amorphous In-Ga-Zn-O (In:Ga:Zn = 4:1:1) by HSE06 (remark: a learned potential made the glass) -> In contribution to the CBM 37 %, Ga contribution to the CBM 5 %, Zn contribution to the CBM 6 %, O contribution to the CBM 52 %